Compound & Space group & Theory & Result \\
\hline
Cr$_3$C & Pnma, orthorhombic & r2SCAN meta-GGA & resistivity times mean free path along worst axis 20.6 ×10⁻¹⁶ Ω m²; spin polarisation of current 2 % \\
Ag$_2$Cu$_2$AsO$_6$ & C2/m, monoclinic & r2SCAN+U & resistivity times mean free path along worst axis 234 ×10⁻¹⁶ Ω m² \\
Na$_3$MnAs$_2$ & Ibam, orthorhombic & r2SCAN meta-GGA & resistivity times mean free path along worst axis 133 ×10⁻¹⁶ Ω m²; spin polarisation of current 100 % \\
UNpIr$_6$ & P4/mmm, tetragonal & r2SCAN meta-GGA & resistivity times mean free path along worst axis 15.6 ×10⁻¹⁶ Ω m² \\